Computed values

| Formula | Symmetry | System | Functional | ²⁵Mg quadrupolar coupling constant C_Q [MHz] | Spin-up minus spin-down electron count in the atom's Voronoi cell [electrons] |
|---|---|---|---|---|---|
| α-quartz silicon dioxide | P3221, #154 | Mg_Si–H_i complex, charge 0, spin 1/2, about C1 symmetry, nucleus: Mg with 4 O at 1.80 to 1.99 Å, part of the defect, 1.89 Å from the atom with the most spin | DD-PBE0 on HSE06 geometries | -20.7 | -0.012 |
| MgO (magnesia) | - | V_Mg–V_O complex, charge +1, spin 1/2, about C4v symmetry, nucleus: Mg with 6 O at 2.00 to 2.24 Å, 2.24 Å from the atom with the most spin | DD-PBE0 on HSE06 geometries | 6.89 | 0.010 |